Calculated properties

interstitially incorporated K in H-containing amorphous SiOCN (11% H), q = +1, ensemble mean over amorphous models, lowest-energy site in each
functional: r2SCAN
remark: the glass is a bond-switching model
q_Bader(K): 0.91 e
total spin magnetic moment: 0 μB